* amorphous mixed oxide of indium, gallium and zinc in the atomic proportions 2:1:1, Zn atom (bonded to 4 O; 3.14 Å from the defect) at interstitial H (charge -1; as a hydroxyl; nearest metals In at 2.6 Å, Zn at 2.6 Å, In at 2.6 Å, In at 2.6 Å and Zn at 2.7 Å): r²SCAN (remark: such values missed their lab check; a learned potential made the glass; it may ionize in a larger cell; metals trap two of the electrons, and in HSE06 such forms are almost never as stable as charge +1) ⁶⁷Zn NMR quadrupolar coupling parameter C_Q 25.8 MHz, quadrupole asymmetry parameter η 0.87
* gas-phase dissociation HfCpBr3⁻ → HfBr3⁻ + Cp: ωB97M-V//ωB97X-D3(BJ) (remark: not checked against measurements) fragmentation energy at 0 K 4.19 eV
* wurtzite GaN co-doped with Sr (4.17% of cation sites) and Si (4.17% of cation sites), zero stress, one Ga44Sr2Si2N48 special quasirandom structure (SQS): r²SCAN (remark: the same calculation in r2SCAN+rVV10 missed its lab check) high-frequency dielectric constant perpendicular to the c axis 5.43, high-frequency dielectric constant parallel to the c axis 5.58
* N on O's site in amorphous InGaZnO4 (cooled at 3 K/ps), mean over sites: HISS (remark: a learned potential made the glass; not checked against measurements, and a related check on crystals missed) reaction energy for filling the oxygen vacancy with ½N2 (charge state 0 → -1, Fermi level at the CBM, negative if favorable) -0.53 eV, reaction energy for filling the oxygen vacancy with ½N2 (charge state +2 → -1, Fermi level at the CBM, negative if favorable) -1.47 eV
* amorphous In-Ga-Zn oxide (In:Ga:Zn = 4:2:3), O atom (bonded to 1 In and 2 Zn; 3.96 Å from the defect) at an O vacancy (charge 0; the missing O was bonded to 1 In, 1 Ga and 1 Zn; nearest metals Ga at 1.6 Å, Zn at 1.7 Å, In at 2.3 Å, In at 3.0 Å and Zn at 3.1 Å): HSE06 on r²SCAN geometries (remark: such values missed their lab check; a learned potential made the glass) ¹⁷O NMR quadrupolar coupling parameter C_Q -3.44 MHz
* the reaction RuCp2* + O* → Ru(Cp)* + cyclo[CH(O)CHCHCHCH]* on Ru(10-11): r²SCAN+rVV10//rev-vdW-DF2 (remark: this method puts whole depositions too far uphill) ΔE_rxn (species adsorbed separately) -1.87 eV
* amorphous Si-O-C network in which 9% of the atoms are C and none are H (model stoichiometry Si42C10O64), reaction Si-C + H2O → Si-OH + H-C of one molecule with one Si-C bond, at one 1.98 Å bond picked for a low product, with the attacked Si bonded to 3 O and 1 C, and the leaving C to 4 Si at angles of 108°, 108° and 120° to the bond: transition-state theory on r²SCAN+rVV10 (remark: not checked against measurements; the glass is a bond-switching model; other bonds change too; the highest of 3 saddles; rough, as the saddle's unstable mode wasn't resolved; a higher saddle may lie on the way; no tunnelling or back reaction) reaction rate per bond at 400 °C in equilibrium with a gas reservoir at 1 bar (log10 of the value in s⁻¹) -0.5, reaction rate per bond at 900 °C in equilibrium with a gas reservoir at 1 bar (log10 of the value in s⁻¹) 1.6
* amorphous SiO2 surface bearing 4.1 OH per square nanometre, etch step (*O)2Si(OH)2 + HF(g) + H2O(g) → (*O)2SiF(OH) + H2O(g) + H2O(g) (HF replacing OH, with H2O as the proton's relay), one Si at the site coordinated before the step to O at 1.60, 1.63, 1.64 and 1.64 Å, 1.45 nm² simulation cell: r²SCAN+rVV10 (remark: not checked against measurements; one patch of a glass that a learned potential made; one site of one small amorphous model; the surface is metastable, as it has a lower form) joint adsorption energy of both molecules prior to reaction, with negative values for bound states -1.41 eV, E_rxn, isolated reactants to isolated products -0.24 eV, most favorable ΔE_r among the sites examined, with reactants and products both at infinite separation -0.31 eV, reaction energy before product desorption, relative to the separated reactants -1.19 eV, ΔE_des for both gaseous products 0.95 eV